Relaxed structures from a DFT study of interstitial O near the interface of amorphous HfO2 on amorphous Al2O3

They can include metastable forms and reference structures, such as a clean host or a free molecule. Learned potentials proposed many of the starting structures, and made any amorphous part.

A periodic cell (Al52Hf40O159, charge +1, net moment 1 μB), relaxed in r2SCAN:
251
Lattice="11 0 0 0 11 0 0 0 23.3476" pbc="T T T"
Al 3.328 7.143 0.012
O 0.716 4.55 0.104
Hf 0.078 6.61 0.174
O 9.434 3.341 0.38
Hf 1.233 9.512 0.425
Hf 4.637 2.272 0.471
O 3.751 5.413 0.512
O 7.284 7.326 0.58
O 2.318 0.271 0.717
Hf 8.199 1.886 0.782
Hf 4.654 9.908 0.958
O 10.254 8.404 1.121
Hf 8.209 8.985 1.052
O 0.265 1.952 1.191
O 1.82 7.582 1.16
O 4.508 7.77 1.278
O 8.691 0.027 1.489
O 7.437 5.026 1.599
O 6.443 9.838 1.736
Hf 5.338 5.778 1.853
O 5.054 3.732 1.963
O 10.184 5.779 2.011
O 4.507 1.136 2.067
Hf 0.042 3.859 2.096
O 0.907 1.855 2.495
O 1.1 9.72 2.496
O 7.169 1.791 2.673
O 3.655 9.864 2.673
Hf 2.535 0.587 2.904
O 1.653 4.472 2.95
Hf 2.907 7.996 3.068
O 8.516 9 3.149
Hf 10.713 8.22 3.159
Hf 8.403 5.292 3.34
O 3.909 6.278 3.313
Hf 7.489 10.892 3.341
O 9.535 3.548 3.505
O 6.579 6.47 3.518
Hf 5.347 2.635 3.683
O 1.239 7.092 3.724
O 3.569 1.82 4.207
O 9.429 6.943 4.228
O 7.089 3.975 4.355
O 9.033 0.545 4.509
Hf 2.574 5.149 4.546
O 1.469 0.661 4.623
O 4.514 4.238 4.589
Hf 7.469 7.947 4.728
O 6.38 9.754 4.669
Hf 8.434 2.511 5.026
O 3.208 8.532 4.976
O 10.802 9.111 4.968
O 6.5 1.571 5.202
Hf 10.82 0.054 5.511
O 1.894 3.495 5.541
Hf 5.715 5.561 5.619
O 7.747 6.045 5.764
O 5.769 7.596 5.874
O 1.315 6.04 6.036
Hf 4.66 9.287 6.006
O 4.218 0.265 6.126
Hf 10.493 7.181 6.119
Hf 2.666 1.631 6.157
O 10.331 2.071 6.178
O 10.045 5.083 6.153
O 8.585 8.618 6.225
O 3.812 5.855 6.445
O 8.12 3.156 6.898
O 1.462 0.024 6.965
O 4.365 2.829 7.017
Hf 0.64 4.127 6.997
Hf 5.703 1.252 7.189
O 0.888 8.205 7.323
O 9.942 10.599 7.41
O 6.261 5.036 7.537
Hf 8.407 5.093 7.491
O 7.761 0.804 7.578
Hf 2.551 6.949 7.57
Hf 7.955 9.818 7.623
O 5.909 10.107 7.697
O 3.693 8.693 7.828
O 1.616 2.458 7.858
O 9.547 6.931 7.883
Hf 9.467 1.79 8.077
O 10.073 3.801 8.424
O 1.476 5.371 8.398
Hf 0.682 9.927 8.401
Hf 4.855 4.056 8.61
O 3.883 0.794 8.702
O 6.007 2.401 8.927
O 3.986 6.023 9.284
O 0.009 0.795 9.393
O 8.481 9.258 9.417
Hf 4.306 9.903 9.399
Hf 2.212 1.661 9.632
O 8.37 5.463 9.565
O 3.17 3.567 9.691
O 2.151 10.34 9.809
Hf 9.418 7.283 9.891
O 1.966 7.416 9.888
O 8.888 2.16 10.001
O 5.869 8.44 10
O 0.053 8.588 9.992
Hf 2.106 5.231 10.291
O 0.796 3.72 10.535
Hf 9.585 4.026 10.524
O 5.841 10.935 10.463
O 5.587 4.044 10.779
Hf 5.588 1.903 10.857
Hf 4.701 7.067 10.881
O 10.578 5.998 10.991
O 3.663 8.807 11.15
Hf 7.281 9.618 11.085
Hf 10.184 0.864 11.308
O 3.707 1.551 11.252
O 8.415 7.872 11.523
Hf 1.544 8.947 11.45
O 1.283 1.431 11.614
O 8.237 0.295 11.779
O 3.188 6.039 11.927
O 6.231 6.455 12.046
O 10.181 2.711 12.141
O 8.262 4.391 12.054
Al 6.537 4.69 12.078
O 10.963 10.121 12.107
Al 0.893 3.162 12.232
Al 2.75 1.219 12.736
O 6.453 2.114 12.68
Al 10.765 6.26 12.762
O 1.109 7.46 12.845
Al 7.533 7.319 13.002
O 6.841 9.082 12.997
O 0.711 4.786 13.059
O 2.139 10.427 13.184
Al 8.11 1.342 13.335
O 2.269 2.912 13.363
O 9.098 6.301 13.543
O 4.252 0.633 13.629
Al 2.748 6.617 13.604
O 9.813 0.731 13.684
O 6.586 4.572 13.866
Al 0.326 10.677 13.877
Al 8.377 4.532 13.988
O 3.551 8.204 13.967
Al 5.61 1.564 14.181
O 8.619 2.798 14.311
Al 3.589 10.016 14.265
O 4.377 5.869 14.425
O 7 0.486 14.51
Al 1.536 4.102 14.667
O 6.762 7.289 14.736
Al 6.825 9.723 14.659
O 0.876 1.202 14.861
Al 10.22 2.119 14.906
Al 4.9 7.531 15.002
Al 5.372 4.614 15.121
O 1.962 5.848 15.057
O 10.825 9.628 15.195
O 10.826 3.827 15.294
O 5.174 9.498 15.287
O 5.195 2.805 15.384
O 8.216 9.185 15.604
O 8.41 5.207 15.779
O 3.067 10.82 15.765
Al 8.195 7.312 15.902
Al 2.191 1.354 16.035
O 2.39 3.207 15.982
O 9.968 7.079 16.185
O 9.664 1.214 16.326
Al 9.312 10.417 16.345
Al 10.231 5.189 16.409
Al 0.053 8.445 16.487
O 4.306 7.337 16.66
Al 2.272 6.263 16.8
O 5.835 4.89 16.867
Al 4.339 10.317 17.001
O 1.627 7.926 17.137
Al 5.499 2.409 17.158
O 5.299 0.735 17.331
O 7.242 2.852 17.345
Al 7.628 4.661 17.312
O 0.715 5.507 17.321
O 7.343 7.185 17.481
Al 8.516 1.665 17.558
O 10.33 9.678 17.607
O 8.007 10.988 17.598
O 2.497 1.565 17.74
Al 2.527 3.408 17.772
Al 5.598 7.632 17.81
O 9.559 4.386 17.902
O 3.189 5.184 17.893
O 5.518 9.349 18.022
O 2.955 10.079 18.188
O 4.405 3.175 18.423
Al 4.905 4.989 18.458
Al 2.122 8.661 18.676
Al 6.864 10.271 18.697
O 1.14 3.559 18.917
Al 0.126 5.072 19
O 9.126 2.082 19.131
O 7.587 5.138 19.05
Al 2.683 0.513 19.239
O 5.306 6.594 19.175
Al 10.691 10.376 19.193
Al 7.999 6.991 19.259
O 9.729 6.891 19.443
O 0.849 0.637 19.501
O 7.637 8.88 19.509
Al 8.781 3.859 19.572
O 0.677 8.996 19.642
O 1.123 6.264 19.927
O 3.062 7.939 19.951
O 6.702 0.444 20.107
Al 0.966 2.309 20.138
O 2.721 1.996 20.294
O 5.342 4.453 20.292
O 9.442 10.801 20.329
Al 3.964 3.217 20.381
Al -0.001 7.562 20.412
Al 8.272 1.3 20.532
O 10.221 4.304 20.5
O 3.786 10.652 20.527
Al 2.688 6.317 20.76
O 7.813 3.054 20.864
Al 5.732 6.103 20.992
O 7.266 6.997 20.988
O 2.963 4.53 21.117
Al 7.26 8.736 21.226
Al 3.981 8.907 21.158
Al 5.271 0.336 21.256
O 5.043 2.255 21.425
O 5.67 9.39 21.595
Al 6.367 3.497 21.674
O 4.329 6.984 21.722
O 0.41 2.452 21.828
O 0.073 8.089 22.112
Al 9.621 10.639 22.06
O 8.571 1.034 22.305
Al 10.33 3.955 22.285
O 6.417 5.114 22.433
O 1.951 6.365 22.407
O 8.451 9.348 22.396
O 9.468 5.677 22.658
O 0.222 10.903 22.706
O 3.126 9.012 22.814
Al 2.478 4.561 22.886
O 5.072 0.398 23.029
Al 1.314 1.506 23.108
O 6.573 2.673 23.319
O 2.734 2.78 23.271
Al 7.82 5.751 23.333

A periodic cell (Al52Hf40O159, charge +2), relaxed in r2SCAN:
251
Lattice="11 0 0 0 11 0 0 0 23.3476" pbc="T T T"
O 0.784 4.54 0.138
Hf 0.079 6.563 0.249
Hf 1.241 9.502 0.315
Hf 4.705 2.332 0.422
O 2.455 0.175 0.536
O 9.67 3.183 0.464
O 3.787 5.47 0.509
O 7.107 7.171 0.675
Hf 8.182 1.97 0.807
Hf 4.545 10.03 0.941
Hf 8.036 8.809 1.108
O 1.78 7.605 1.151
O 10.034 8.216 1.184
O 4.463 7.867 1.309
O 8.805 10.988 1.347
O 7.532 4.897 1.59
O 1.03 1.958 1.659
O 6.429 9.958 1.71
Hf 5.36 5.824 1.847
O 5.082 3.774 1.948
O 9.715 0.738 2.046
O 4.422 1.191 2.002
O 10.215 5.657 2.027
Hf 0.076 3.775 2.137
O 0.986 9.788 2.362
O 7.088 1.71 2.59
O 3.531 9.964 2.664
Hf 2.371 0.719 2.755
O 1.659 4.398 3.018
Hf 2.912 8.035 3.038
Hf 10.712 8.288 3.153
O 8.387 9.104 3.171
Hf 8.438 5.248 3.345
O 3.912 6.304 3.3
O 9.555 3.48 3.541
O 6.617 6.46 3.458
Hf 7.26 10.886 3.514
Hf 5.281 2.642 3.643
O 1.218 7.13 3.675
O 3.48 1.824 4.137
O 9.392 6.979 4.172
O 7.068 3.938 4.333
O 1.246 0.846 4.43
O 8.898 0.507 4.564
O 4.481 4.235 4.585
Hf 2.569 5.197 4.574
Hf 7.425 7.909 4.736
O 6.242 9.706 4.731
Hf 8.386 2.496 5.04
O 3.156 8.521 4.953
O 10.769 9.135 4.965
O 6.439 1.477 5.09
Hf 10.756 0.084 5.479
O 1.885 3.531 5.551
Hf 5.676 5.531 5.652
O 7.714 6.032 5.745
O 5.713 7.559 5.849
O 1.273 6.061 6.034
Hf 4.567 9.252 6.045
O 4.143 0.244 6.09
Hf 2.607 1.636 6.076
O 10.009 5.084 6.126
Hf 10.462 7.185 6.104
O 10.271 2.077 6.174
O 8.54 8.619 6.209
O 3.769 5.853 6.458
O 1.399 0.014 6.825
O 8.057 3.152 6.893
O 4.33 2.809 6.987
Hf 0.599 4.114 6.989
Hf 5.612 1.214 7.206
O 0.851 8.207 7.319
O 9.887 10.616 7.411
O 7.69 0.801 7.53
O 6.238 5.018 7.543
Hf 8.385 5.089 7.494
Hf 2.488 6.935 7.625
Hf 7.907 9.817 7.612
O 5.854 10.08 7.694
O 1.592 2.42 7.819
O 9.519 6.927 7.863
O 3.645 8.669 7.853
Hf 9.399 1.78 8.077
O 10.028 3.791 8.406
O 1.462 5.312 8.388
Hf 0.646 9.944 8.364
Hf 4.829 4.032 8.624
O 3.87 0.767 8.668
O 5.966 2.368 8.925
O 4.025 5.953 9.297
O 10.991 0.812 9.365
O 8.409 9.243 9.399
Hf 4.285 9.892 9.417
Hf 2.2 1.655 9.613
O 8.352 5.463 9.554
O 3.14 3.535 9.682
O 2.123 10.331 9.763
O 2.001 7.325 9.882
Hf 9.399 7.3 9.879
O 10.97 8.677 9.942
O 8.846 2.156 9.994
O 5.827 8.432 10.016
Hf 2.099 5.241 10.297
O 5.837 10.926 10.446
O 0.755 3.748 10.539
Hf 9.563 4.024 10.522
O 5.583 4.009 10.785
Hf 5.593 1.886 10.872
Hf 4.649 7.061 10.881
O 10.54 6.021 10.994
Hf 7.256 9.606 11.092
O 3.706 1.514 11.23
O 3.624 8.825 11.163
Hf 10.182 0.838 11.293
Hf 1.507 8.895 11.372
O 8.386 7.858 11.515
O 1.278 1.431 11.587
O 8.239 0.273 11.782
O 3.186 5.998 11.961
O 10.158 2.684 12.123
O 8.252 4.4 12.061
Al 6.52 4.685 12.084
O 6.19 6.446 12.052
O 10.97 10.106 12.103
Al 0.869 3.157 12.223
Al 2.744 1.205 12.72
O 6.469 2.103 12.69
Al 10.741 6.257 12.763
O 1.101 7.447 12.831
Al 7.509 7.307 12.999
O 6.829 9.07 13.009
O 0.67 4.772 13.073
O 2.136 10.433 13.194
Al 8.127 1.33 13.339
O 2.254 2.905 13.346
O 4.263 0.629 13.612
O 9.078 6.307 13.562
Al 2.724 6.624 13.603
O 9.824 0.717 13.691
O 6.579 4.553 13.878
Al 0.338 10.661 13.88
Al 8.374 4.524 13.996
O 3.553 8.192 13.973
Al 5.623 1.547 14.181
O 8.637 2.793 14.315
Al 3.593 10.015 14.255
O 4.373 5.841 14.449
O 7.012 0.473 14.52
Al 1.537 4.094 14.662
O 6.758 7.275 14.746
Al 6.834 9.71 14.67
O 0.886 1.196 14.864
Al 10.235 2.108 14.915
Al 4.902 7.517 14.996
Al 5.373 4.58 15.142
O 1.962 5.847 15.058
O 10.835 9.629 15.22
O 10.843 3.815 15.325
O 5.179 9.485 15.297
O 5.222 2.76 15.425
O 8.229 9.173 15.616
O 8.432 5.188 15.801
O 3.109 10.841 15.765
Al 8.21 7.302 15.896
Al 2.202 1.357 16.027
O 2.414 3.207 15.973
O 9.983 7.07 16.207
O 9.691 1.211 16.339
Al 10.258 5.188 16.423
Al 9.329 10.412 16.361
Al 0.059 8.446 16.512
O 4.286 7.301 16.654
Al 2.321 6.276 16.796
O 5.854 4.891 16.877
Al 4.341 10.305 17.009
Al 5.534 2.362 17.195
O 1.631 7.922 17.154
Al 7.632 4.665 17.327
O 0.75 5.509 17.334
O 5.363 0.68 17.446
O 7.269 2.851 17.385
O 7.356 7.17 17.481
Al 8.552 1.663 17.574
O 10.346 9.681 17.645
O 8.024 10.994 17.594
O 2.514 1.559 17.734
Al 2.551 3.396 17.766
Al 5.602 7.604 17.788
O 9.613 4.395 17.945
O 3.203 5.171 17.896
O 5.496 9.309 18.013
O 2.946 10.082 18.187
O 4.425 3.16 18.416
Al 4.91 4.976 18.449
Al 6.803 10.327 18.642
Al 2.113 8.668 18.687
O 1.184 3.549 18.935
Al 0.191 5.058 19.017
O 7.654 5.148 19.069
Al 2.689 0.52 19.239
O 9.17 2.056 19.152
O 5.324 6.581 19.161
Al 10.689 10.381 19.244
Al 8.015 7.045 19.259
O 0.856 0.646 19.534
O 9.728 6.947 19.513
O 7.626 8.935 19.475
Al 8.849 3.849 19.59
O 0.698 9.012 19.699
O 1.129 6.283 19.95
O 3.086 7.937 19.927
O 6.721 0.463 20.1
Al 1 2.311 20.186
O 2.755 2.002 20.286
O 5.385 4.452 20.256
Al 3.987 3.222 20.372
O 9.462 10.782 20.431
O 10.298 4.267 20.532
Al 0.017 7.581 20.471
O 3.803 10.666 20.513
Al 8.291 1.287 20.553
Al 2.712 6.333 20.756
O 7.876 3.058 20.876
Al 5.752 6.125 20.967
O 7.269 7.049 20.978
O 3.008 4.557 21.099
Al 4.006 8.913 21.122
Al 5.295 0.349 21.245
Al 7.257 8.791 21.187
O 5.084 2.274 21.408
Al 6.399 3.524 21.609
O 5.672 9.42 21.573
O 4.353 6.997 21.706
O 0.491 2.431 21.901
O 0.09 8.126 22.192
Al 9.558 10.63 22.173
Al 10.418 3.916 22.32
O 8.496 1.03 22.359
O 6.436 5.13 22.381
O 1.967 6.376 22.405
O 8.366 9.327 22.495
O 9.475 5.594 22.706
O 3.141 8.995 22.764
Al 2.529 4.594 22.876
O 0.107 10.968 22.905
O 5.173 0.451 23.023
O 2.84 2.826 23.21
Al 1.376 1.567 23.263
O 6.633 2.793 23.285
Al 7.816 5.667 23.344
Al 3.346 7.179 23.343

A periodic cell (Al52Hf40O159, charge +2), relaxed in r2SCAN:
251
Lattice="11 0 0 0 11 0 0 0 23.3476" pbc="T T T"
O 0.842 4.536 0.156
Hf 1.3 9.519 0.238
Hf 0.107 6.53 0.303
Hf 4.662 2.288 0.418
O 2.53 0.175 0.539
O 9.823 3.106 0.468
O 3.801 5.468 0.484
O 7.088 6.989 0.75
Hf 8.102 2.295 0.891
Hf 4.552 10.031 0.961
O 9.358 10.46 1.042
O 1.807 7.624 1.129
Hf 7.987 8.715 1.077
O 9.908 7.957 1.236
O 4.471 7.867 1.303
O 7.738 4.561 1.474
O 1.064 1.9 1.642
O 6.457 9.966 1.679
O 8.84 0.486 1.809
Hf 5.279 5.842 1.878
O 4.46 1.164 2.032
O 5.075 3.78 1.957
O 10.246 5.527 2.037
Hf 0.15 3.703 2.147
O 0.92 9.822 2.274
O 7.068 1.819 2.665
O 3.496 9.944 2.676
Hf 2.381 0.717 2.753
O 1.719 4.398 3.029
Hf 2.837 8.039 3.052
Hf 10.611 8.433 3.127
O 8.398 9.107 3.141
Hf 8.521 5.2 3.257
O 3.872 6.323 3.299
O 6.71 6.393 3.371
O 9.58 3.397 3.513
Hf 7.321 10.921 3.459
O 1.097 7.237 3.639
Hf 5.279 2.641 3.655
O 3.472 1.844 4.136
O 9.382 6.963 4.143
O 1.252 0.83 4.428
O 7.127 3.983 4.367
O 8.911 0.535 4.582
O 4.517 4.252 4.593
Hf 2.607 5.148 4.608
Hf 7.428 7.894 4.69
O 6.277 9.709 4.685
O 3.12 8.506 4.973
O 10.721 9.181 4.987
O 6.434 1.522 5.136
Hf 8.385 2.513 5.07
Hf 10.752 0.119 5.501
O 1.885 3.508 5.561
Hf 5.707 5.508 5.702
O 5.668 7.527 5.719
O 7.7 6.093 5.832
O 1.284 6.055 6.005
Hf 4.585 9.254 5.996
O 4.153 0.239 6.062
Hf 2.619 1.624 6.089
O 10.002 5.069 6.101
Hf 10.473 7.18 6.054
O 10.286 2.105 6.206
O 8.517 8.613 6.184
O 3.784 5.817 6.491
O 1.406 0.024 6.841
O 8.062 3.16 6.931
O 4.328 2.805 6.988
Hf 0.588 4.104 6.989
Hf 5.622 1.21 7.197
O 0.86 8.21 7.293
O 9.887 10.62 7.421
O 7.691 0.802 7.545
Hf 8.4 5.102 7.514
O 6.247 5.014 7.592
Hf 2.491 6.942 7.609
Hf 7.914 9.814 7.591
O 5.861 10.064 7.657
O 1.598 2.422 7.827
O 9.564 6.923 7.848
O 3.672 8.658 7.826
Hf 9.391 1.787 8.098
O 10.039 3.802 8.422
O 1.464 5.315 8.374
Hf 0.644 9.933 8.359
O 3.864 0.75 8.643
Hf 4.817 4.023 8.636
O 5.956 2.359 8.926
O 4.026 5.946 9.313
O 10.992 0.811 9.373
O 8.402 9.222 9.381
Hf 4.288 9.878 9.396
Hf 2.207 1.637 9.608
O 8.366 5.479 9.565
O 3.129 3.529 9.694
O 2.126 10.323 9.755
O 2.002 7.335 9.863
Hf 9.41 7.306 9.868
O 10.973 8.689 9.946
O 8.845 2.168 10.009
O 5.827 8.424 10.012
Hf 2.094 5.251 10.288
O 5.847 10.918 10.417
O 0.748 3.762 10.548
Hf 9.573 4.032 10.535
O 5.587 3.998 10.791
Hf 5.609 1.873 10.872
Hf 4.652 7.058 10.888
O 10.553 6.033 10.996
Hf 7.262 9.6 11.082
O 3.72 1.495 11.22
O 3.627 8.824 11.156
Hf 10.191 0.836 11.3
Hf 1.512 8.9 11.373
O 8.396 7.859 11.511
O 1.289 1.432 11.581
O 8.244 0.269 11.778
O 3.178 6.004 11.96
O 10.168 2.678 12.134
O 8.258 4.403 12.069
Al 6.524 4.68 12.087
O 6.197 6.442 12.054
O 10.975 10.108 12.117
Al 0.878 3.158 12.223
Al 2.751 1.204 12.714
O 6.478 2.1 12.693
Al 10.745 6.263 12.766
O 1.104 7.454 12.835
Al 7.518 7.309 12.995
O 6.836 9.071 13.005
O 0.669 4.773 13.079
O 2.141 10.432 13.199
Al 8.132 1.325 13.344
O 2.264 2.909 13.34
O 4.268 0.63 13.61
O 9.083 6.312 13.567
Al 2.722 6.63 13.603
O 9.817 0.707 13.71
O 6.579 4.548 13.881
Al 0.335 10.657 13.897
Al 8.375 4.524 14.002
O 3.562 8.193 13.967
Al 5.63 1.544 14.182
O 8.64 2.793 14.319
Al 3.601 10.015 14.256
O 7.014 0.47 14.522
O 4.374 5.838 14.45
Al 1.538 4.1 14.658
O 6.763 7.281 14.745
Al 6.842 9.707 14.672
O 0.888 1.201 14.854
Al 10.234 2.108 14.925
Al 4.905 7.515 14.993
Al 5.372 4.573 15.143
O 1.96 5.856 15.06
O 10.847 3.819 15.332
O 5.186 9.485 15.302
O 10.837 9.65 15.267
O 5.232 2.75 15.433
O 8.234 9.182 15.63
O 8.432 5.185 15.805
O 3.12 10.844 15.767
Al 8.207 7.314 15.899
Al 2.202 1.357 16.015
O 2.419 3.207 15.958
O 9.973 7.077 16.228
O 9.711 1.23 16.367
Al 10.249 5.187 16.425
Al 9.332 10.428 16.394
O 4.279 7.309 16.648
Al 0.034 8.46 16.56
Al 2.313 6.292 16.796
O 5.857 4.888 16.873
Al 4.34 10.298 17.02
Al 5.545 2.351 17.202
O 1.611 7.928 17.177
Al 7.632 4.661 17.334
O 0.736 5.526 17.338
O 7.274 2.85 17.414
O 5.368 0.669 17.475
O 7.352 7.17 17.48
O 8.019 0.023 17.587
Al 8.579 1.679 17.615
O 2.494 1.557 17.72
Al 2.543 3.394 17.748
O 10.317 9.687 17.706
Al 5.597 7.606 17.786
O 9.603 4.38 17.947
O 3.19 5.171 17.877
O 5.495 9.308 18.035
O 2.93 10.078 18.183
O 4.406 3.156 18.389
Al 4.892 4.973 18.427
Al 6.8 10.359 18.635
Al 2.078 8.679 18.71
O 1.17 3.562 18.907
Al 0.182 5.085 19.031
O 7.671 5.156 19.074
O 5.303 6.572 19.142
Al 2.652 0.52 19.225
O 9.188 2.038 19.205
Al 8.044 7.063 19.238
Al 10.627 10.381 19.347
O 7.694 8.972 19.427
O 0.822 0.645 19.513
O 9.754 6.93 19.528
Al 8.853 3.838 19.61
O 0.68 9.019 19.751
O 3.088 7.945 19.915
O 1.139 6.297 19.956
O 6.748 0.467 20.116
O 2.72 2.011 20.25
Al 0.958 2.314 20.152
O 5.378 4.443 20.218
Al 3.969 3.21 20.333
O 10.312 4.271 20.527
Al 0.022 7.577 20.526
O 3.78 10.677 20.494
O 9.463 10.812 20.611
Al 8.309 1.284 20.659
Al 2.732 6.338 20.742
O 7.882 3.063 20.899
Al 5.774 6.127 20.932
O 7.262 7.09 20.915
O 3.019 4.559 21.069
Al 7.286 8.834 21.13
Al 4.024 8.917 21.09
Al 5.29 0.35 21.221
O 5.065 2.245 21.336
Al 6.361 3.513 21.549
O 5.684 9.433 21.492
O 4.374 6.994 21.683
O 0.525 2.464 21.871
Al 10.478 3.913 22.323
O 6.493 5.121 22.299
O 0.111 8.128 22.252
O 1.99 6.378 22.388
Al 9.513 10.71 22.429
O 8.435 1.111 22.51
O 8.336 9.271 22.488
O 9.518 5.553 22.707
O 3.183 8.996 22.739
O 0.257 0.019 22.767
Al 2.547 4.593 22.845
O 5.138 0.429 23
Al 1.384 1.538 23.221
O 2.841 2.821 23.175
O 6.517 2.806 23.227
Al 7.846 5.574 23.326
Al 3.365 7.184 23.32
